Calculated properties

## FeIr$_{2}$Rh (space group I4/mmm, no. 139)
PBEsol results
longitudinal speed of sound in a polycrystal: 5.555 km/s
transverse speed of sound in a polycrystal: 3.169 km/s
elastic Debye temperature: 442.6 K

## nickel diantimonide (space group Pa$\bar{3}$, no. 205)
SevenNet-0 (machine-learned potential) results
longitudinal speed of sound in a polycrystal: 3.848 km/s
transverse speed of sound in a polycrystal: 1.472 km/s
elastic Debye temperature: 180.0 K

## Ti$_{2}$WCo$_{3}$Ge$_{3}$ (space group Amm2, no. 38)
PBEsol results
longitudinal speed of sound in a polycrystal: 5.978 km/s
transverse speed of sound in a polycrystal: 3.189 km/s
elastic Debye temperature: 449.0 K

## ZrMnZn$_{4}$ (space group F$\bar{4}$3m, no. 216)
LDA results
longitudinal speed of sound in a polycrystal: 5.531 km/s
transverse speed of sound in a polycrystal: 3.117 km/s
elastic Debye temperature: 431.9 K